| crystal | space group | system | method | remark | result |
|---|---|---|---|---|---|
| α-quartz SiO2 | P3221 | Ga on Si's site next to interstitial K, charge +1, spin 1/2, about C1 symmetry, nucleus: Si with 4 O at 1.59 to 1.69 Å, 1.69 Å from the atom with the most spin | DFT-HSE06 | HSE06, which gave the structure, may spread the hole too far; the isotropic part lacks core polarization | isotropic HFCC of ²⁹Si 26.2 MHz; anisotropic ²⁹Si hyperfine constant b (A∥ = a + 2b) -0.78 MHz |
| gallium zinc oxide (amorphous, 1 Ga per 1 Zn) | - | Ga atom (neighbours O at 1.80, 1.91, 1.98, 2.03 and 2.09 Å; nearest metal Ga at 2.99 Å; 2.48 Å from the defect) at interstitial H (charge +1; as a hydroxyl; nearest metals Zn at 2.5 Å, Ga at 2.5 Å, Zn at 2.5 Å, Zn at 2.6 Å and Ga at 2.8 Å) | DFT-r2SCAN | not checked against measurements; a learned potential made the glass; includes a lasting rearrangement of the glass; without the cell's charged background, about 0.2 eV higher per unit of positive charge; with the core hole its sign may differ | Ga 1s XPS binding energy shift (initial-state approximation) referenced to the mean of all Ga sites in the defect-free film 0.35 eV; initial-state Ga 1s core-level binding energy shift relative to the same atom in the defect-free structure 0.45 eV |
| the gas-phase insertion HfF4 + SiF2 → Hf(SiF3)F3 | - | - | r2SCAN-D4//ωB97X-D3(BJ) | the same calculation in ωB97M-V missed its lab check on transition metals' reaction enthalpies; a species has a lower isomer | ΔH$_{r}$(T = 298 K) -70.1 kJ mol⁻¹ |
| amorphous 1:3:2 indium-gallium-zinc oxide | - | nearest metal to an H on metal at interstitial H (charge -1) | LAK ΔSCF on r2SCAN geometries | not checked against measurements; a learned potential made the glass; without the cell's charged background, about 0.2 eV higher per unit of positive charge; some sites include a lasting rearrangement of the glass; most sites probably have a lower form | ΔE$_{B}$(In 3d) relative to the In average in the defect-free film (minimum of 5 In sites) -0.57 eV; highest In 3d core-level shift among 5 In sites, relative to the mean In 3d binding energy of the defect-free film 0.21 eV |
| tetragonal (P42/nmc) phase of Hf$_{0.75}$Zr$_{0.25}$O$_{2}$ doped with Al on 6.25% of cation sites, with 1.56% of the O sites vacant for charge compensation | - | zero stress, one Hf$_{23}$Zr$_{7}$Al$_{2}$O$_{63}$ special quasirandom structure (SQS) | DFT (LDA) | the same calculation in r2SCAN+rVV10 missed its lab check; the tetragonal cell is distorted, and is tetragonal only on average | total energy relative to the ferroelectric orthorhombic phase (Pca21) 18.4 meV per formula unit |
| Al(C2H5)2I adsorbed on Al/Cu-terminated η2-CuAl(001) (axes b < c < a) | - | - | rev-vdW-DF2 | this method missed its lab check | binding energy to the surface (negative if bound) -1.91 eV; ΔE$_{f}$ [Al(s), CH$_{4}$(g), HI(g), H$_{2}$(g) reference] -0.07 eV |
| amorphous 1:4:1 indium-gallium-zinc oxide | - | O atom (bonded to 2 Ga and 1 Zn at 1.85 to 1.99 Å), quenched sample no. 3, free of defects | LAK on r2SCAN geometries | such values missed their lab check; a learned potential made the glass | ¹⁷O quadrupolar coupling constant C_Q 5.34 MHz |
| dissociation of adsorbed CH$_{2}$NH$_{2}$ into adsorbed CH$_{2}$NH and H on Pt(111) | - | - | r2SCAN+rVV10//rev-vdW-DF2 | the same calculation in rev-vdW-DF2 missed its lab check | E$_{a}$ from the adsorbed reactant 1.33 eV |
| acid (H$_{3}$O⁺) hydrolysis of the Zr–O bond of the Zr silicate cluster model Zr(OSiH$_{3}$)$_{2}$(OH)–OSiH$_{3}$ in water | - | 1 M etchant, +3 explicit H2O, hydrolytic cleavage | B3LYP-D4/C-PCM | this method missed its lab check; the metal has fewer neighbors than in many solids, so may react far more easily than its film; the metal may hold too few waters; ωB97M-V's barriers on metals are below measured ones; forms with a further bridge, which can be much lower, were left out | Gibbs energy change at 25 °C on going from the structure at the foot of the ωB97M-V barrier to the one at its top 59.3 kJ mol⁻¹ |
| hydroxylated m-HfO$_{2}$($\bar{1}$11) with 2.3 terminal and 2.3 bridging OH groups per nm² | - | band of the symmetric Hf-O stretch of OH bonded to two Hf (one mode per cell) at the reacting site after the step O-H* + MoOCl4 → O-MoOCl3* + HCl, computational cell 1.3 nm² in area | r2SCAN+rVV10 | such values missed their lab check in r2SCAN+rVV10; other bonds also changed, which the equation doesn't show; the product may have lower forms; less sure, as it couples to atoms that were held | harmonic frequency 499 1/cm; harmonic band position after H → D exchange 484 1/cm |
| hydroxyl-covered β-Ga$_{2}$O$_{3}$(010) slab with 5.8 terminal and 5.8 bridging OH per nm² of surface | - | O atom (bonded to C, and to Ga of the surface; accepting an H bond from O) of intact adsorbed HCOOH, surface concentration Γ = 0.73 nm⁻² | HSE06 ΔSCF on r2SCAN+rVV10 geometries | its lab check passed, but had no case like this; partly dissociated, with a bond stretched by over 18%; at best metastable, as a reacted form is lower | O 1s core-level binding energy (CLBE, from the surface's pre-adsorption vacuum level, aligned to one measured peak) 537.80 eV; ΔE$_{B}$(O 1s) relative to the substrate line 2.04 eV |
| Si | - | complex of substitutional S and substitutional Pt, charge +1, spin 1/2, about C1 symmetry, nucleus: Si with 4 Si at 2.35 to 2.37 Å, 3.86 Å from the atom with the most spin, mean of 2 alike | DD-PBE0 on HSE06 geometries | the isotropic part lacks core polarization | isotropic HFCC of ²⁹Si -34.0 MHz; anisotropic ²⁹Si hyperfine constant b (A∥ = a + 2b) -4.55 MHz |